Q: What does PBEsol ΔSCF on HSE06 geometries give for an O atom (bonded to 1 H at 0.97 Å, 1 Ga at 1.99 Å, 1 Zn at 2.17 Å and 1 In at 2.20 Å; bonded to the added H; 3.2 Å into the amorphous InGaZnO4 from the interface) at Cu on Ga's site with added H (charge 0; spin moment 1 μB; 3.6 Å into the amorphous InGaZnO4 from the interface) in a stack of amorphous SiO2 on amorphous InGaZnO4 (model 2) (remark: atoms' shifts narrowly missed their lab check; one small model of the interface; a lower structure may be missing)?
A: The initial-state term of the O 1s XPS chemical shift, measured from the mean peak position within the amorphous InGaZnO₄ layer of the model without the defect is 0.95 eV and the final-state relaxation component of the oxygen 1s photoemission shift from the average line inside the amorphous InGaZnO₄ before the defect is introduced is 0.65 eV.

Q: What does r²SCAN ΔSCF on r²SCAN+rVV10 geometries give for an O atom (in C2H7NOSb; bonded to H and Sb; accepting an H bond from O) of the adsorbed product of the step O-Sb(NMe2)2* + H2O → O-Sb(NMe2)(OH)* + HNMe2 (earlier: Sb(NMe2)3 binds at O-H and loses NMe2 as HNMe2) on α-cristobalite SiO₂ (101) with silanol number αOH = 4.9 nm⁻² (single silanols) (coverage 0.61 per nm²) (remark: not checked against measurements; the product may have lower forms)?
A: The O 1s XPS shift due to initial-state effects, relative to O with 2 bonded H neighbors in H₂O vapor is 1.08 eV.

Q: What does r²SCAN ΔSCF on r²SCAN+rVV10 geometries give for an O atom (in HO2; bonded to O, and to Hf of the surface) of reacted H2O2 (split into HO2 (on Hf) and H (on O)) on bare monoclinic HfO2(001) (coverage 0.95 per nm²) (remark: not checked against measurements; the surface is metastable, as it has a lower form; other products may be lower)?
A: The O 1s initial-state CLS relative to the O bonded to H and O in the free H₂O₂ molecule is 0.14 eV.

Task: estimate the r²SCAN ΔSCF on r²SCAN+rVV10 geometries result for a surface O atom (bonded to 2 Zn, and to W of the adsorbate; level with the adsorbate-free surface's top heavy atom) beside the adsorbed product of the step WF5* → WF4* + F* (earlier: WF6 dissociates at its bond to F) on bare wurtzite ZnO(101̄0) surface (coverage 0.75 per nm²) (remark: its lab check passed, but had no case like this; the product may have lower forms).
Answer: O 1s BE shift from the substrate line (initial-state part only) 0.77 eV